Calculated properties

Within r²SCAN+D3(BJ)-ATM, rhombohedral Ca2 Ga4 O7 S1 [R3m] is found to have a computed VBM–CBM gap of 2.71 eV.

rhombohedral P1 S3 Sn1 [R-3] (uniaxially strained by -3% along [11-20]) was studied in DFT-LDA (remark: doubtful: the cells may differ in a second way, such as a distortion that only some of them made, so their differences needn't come from the stated change), where its computed VBM–CBM gap equals 1.13 eV.

Within AM05, CaCu2Sn2 [C2/m] is found to have a computed VBM–CBM gap of 0.00 eV.

Within vdW-DF-cx, tetragonal Ag1 Ta2 [P4/nmm] (same cell size and shape as Ta2Pd) is found to have a computed VBM–CBM gap of 0.00 eV.

WNb2C3 [Cm] was studied in HSE12, where its computed VBM–CBM gap equals 0.00 eV.

Within SCAN0, orthorhombic B3 Ga2 P5 [Imm2] is found to have a computed VBM–CBM gap of 1.71 eV.

Within r²SCAN+D3(BJ), monoclinic sulfurous oxychloride [P21/m] (P = 2 GPa) is found to have a computed VBM–CBM gap of 3.30 eV.

Cr2Ir [Cmcm] was studied in hybrid DFT (HSE06), where its computed VBM–CBM gap equals 0.00 eV.

tetragonal C4 Hf1 Nb1 Ti2 [P4mm] (same cell size and shape as Ti2TaNbC4) was studied in DFT (PBEsol), where its computed VBM–CBM gap equals 0.00 eV.

Within HSE06+D3(BJ), TiSn2S3Se3 [P3m1] is found to have a computed VBM–CBM gap of 0.88 eV.

Within HSEsol, MoPt3 [P4/mmm] is found to have a computed VBM–CBM gap of 0.00 eV.

Within HISS, monoclinic Al2 Ga1 In1 N5 Sc1 [Cm] is found to have a computed VBM–CBM gap of 3.93 eV.

hexagonal La1 Pd1 Si1 [P-6m2] was studied in hybrid DFT (HSE06), where its computed VBM–CBM gap equals 0.00 eV.

Within hybrid DFT (HSE06), tetragonal Ag1 Cs1 S1 [P4/nmm] is found to have a computed VBM–CBM gap of 1.82 eV.

Within DFT (PBEsol), monoclinic Ag1 K1 S2 Zn1 [P2/c] (same cell size and shape as KAgCdS2) is found to have a computed VBM–CBM gap of 1.96 eV.

tetragonal O5 Sr4 Zn1 [I4/mmm] was studied in DFT (PBEsol), where its computed VBM–CBM gap equals 2.23 eV.